First-principles data

| Formula | Symmetry | System | Method | Result |
|---|---|---|---|---|
| VPt2S6 | P-3m1 | at 4 GPa | rev-vdW-DF2 | net spin moment 0.1 μB per atom |
| C20H12I2N4O4 | Cc | - | HSE06+D3(BJ) | computed bandgap energy 2.0 eV |
| lithium hexafluorostannate (Li2SnF6) | P321 | (10-10)-plane biaxial strain: +2% | GW (G0W0 from PBEsol) | computed direct band gap 9.617 eV |
| EuOF | R-3m | - | HSE | maximum atom-resolved spin moment 5.905 Bohr magnetons |